Simulation summary

When S on Si's site next to a vacancy of Si in diamond cubic Si (Fd-3m) (charge -1, spin 1/2, about Cs symmetry, nucleus: Si with 4 Si at 2.36 to 2.37 Å, 4.06 Å from the atom with the most spin, mean of 2 alike) is calculated with PBEsol on HSE06 geometries (remark: not a gapped ground state in this method; sensitive to the k-mesh; rough, as it's sensitive to the k-mesh; the isotropic part lacks core polarization), the Fermi-contact hyperfine coupling a for silicon-29 is -10.2 MHz and the anisotropic ²⁹Si hyperfine constant b (A∥ = a + 2b) is -1.05 MHz. We ran DD-PBE0 on HSE06 geometries on N on the Si site (N<sub>Si</sub>) in beta-Si<sub>3</sub>N<sub>4</sub> (P6<sub>3</sub>/m, hexagonal) (charge 0, spin 1/2, about C1 symmetry, nucleus: Si with 4 N at 1.71 to 1.85 Å, 2.99 Å from the atom with the most spin) (remark: the isotropic part lacks core polarization) and found that its Fermi-contact hyperfine coupling a for silicon-29 is -13.2 MHz and its anisotropic ²⁹Si hyperfine constant b (A∥ = a + 2b) is -1.78 MHz. We ran DD-PBE0 on HSE06 geometries on B on Si's site next to B on Si's site in α-quartz SiO2 (P3221) (charge -1, spin 1/2, about C1 symmetry, nucleus: Si with 4 O at 1.59 to 1.63 Å, 3.42 Å from the atom with the most spin) (remark: the isotropic part lacks core polarization) and found that its Fermi-contact hyperfine coupling a for silicon-29 is 2.25 MHz and its anisotropic ²⁹Si hyperfine constant b (A∥ = a + 2b) is -0.35 MHz. We ran r2SCAN on HSE06 geometries on the H interstitial next to the O interstitial (H<sub>i</sub>–O<sub>i</sub>) in zinc-blende SiGe (an ordered alloy, charge 0, spin 1/2, about Cs symmetry, nucleus: Si with 1 H at 1.52 Å, 1 O at 1.63 Å and 2 Ge at 2.35 Å, 3.13 Å from the atom with the most spin) (remark: this charge is never the stable one; rough, as it's sensitive to the k-mesh; the isotropic part lacks core polarization) and found that its Fermi-contact hyperfine coupling a for silicon-29 is -17.4 MHz and its anisotropic ²⁹Si hyperfine constant b (A∥ = a + 2b) is -2.20 MHz. We ran r2SCAN on HSE06 geometries on a F-for-C substitution next to a P-for-Si substitution (F<sub>C</sub>–P<sub>Si</sub>) in 4H-SiC (P6<sub>3</sub>mc, hexagonal) (4H polytype, charge +1, spin 1/2, on the hexagonal site of Si and the quasi-cubic site of C, about C1 symmetry, nucleus: Si with 4 C at 1.88 to 1.89 Å, 2.94 Å from the atom with the most spin) (remark: the isotropic part lacks core polarization) and found that its Fermi-contact hyperfine coupling a for silicon-29 is -38.5 MHz and its anisotropic ²⁹Si hyperfine constant b (A∥ = a + 2b) is -2.60 MHz. We ran PBEsol on HSE06 geometries on a C-for-N substitution (C<sub>N</sub>) in Si<sub>2</sub>N<sub>2</sub>O (Cmc2<sub>1</sub>, orthorhombic) (charge 0, spin 1/2, about C1 symmetry, nucleus: Si with 1 O at 1.62 Å and 3 N at 1.71 to 1.73 Å, 4.42 Å from the atom with the most spin) (remark: the isotropic part lacks core polarization) and found that its Fermi-contact hyperfine coupling a for silicon-29 is -5.92 MHz and its anisotropic ²⁹Si hyperfine constant b (A∥ = a + 2b) is -0.62 MHz. We ran PBEsol on HSE06 geometries on a Si-for-Hf substitution next to an O vacancy defect (Si<sub>Hf</sub>–Vac<sub>O</sub>) in monoclinic HfO<sub>2</sub> (charge -1, spin 1/2, on the O site with 3 Hf at a mean 2.08 Å, about C1 symmetry, nucleus: Si with 2 O at 1.70 to 1.74 Å and 1 Hf at 2.75 Å, part of the defect and with the most spin) (remark: the isotropic part lacks core polarization) and found that its Fermi-contact hyperfine coupling a for silicon-29 is -719 MHz and its anisotropic ²⁹Si hyperfine constant b (A∥ = a + 2b) is -57.4 MHz.